Computed values

## Ga-Zn-O in the amorphous phase (Ga:Zn at. ratio 1:1), H atom (of a hydroxyl; nearest O at 0.986 and 1.75 Å; its O has Ga at 1.86 Å (which has 4 O), Zn at 1.97 Å (4 O)) at interstitial H (charge +1; as a hydroxyl; nearest metals Ga at 2.4 Å, Zn at 2.4 Å, Ga at 2.7 Å, Ga at 2.7 Å and Zn at 2.9 Å)
LAK on r²SCAN geometries results
remark: such values missed their lab check, which had only other elements; a learned potential made the glass; includes a lasting rearrangement of the glass
C_Q(²H): 0.226 MHz
EFG tensor asymmetry: 0.12

## amorphous In-Ga-Zn-O (In:Ga:Zn = 5:1:6), H atom (neighbours Ga at 1.62 Å (which has 3 O), In at 2.26 Å (4 O); nearest O at 2.62 and 2.67 Å) at an O vacancy holding one H (charge +1; as H on metal; the missing O was bonded to 3 In and 1 Ga; nearest metals Ga at 1.7 Å, In at 2.4 Å, In at 2.4 Å, In at 2.8 Å and Zn at 3.5 Å)
LAK on r²SCAN geometries results
remark: such values missed their lab check, which had only other elements; a learned potential made the glass
C_Q(²H): 0.073 MHz
EFG tensor asymmetry: 0.11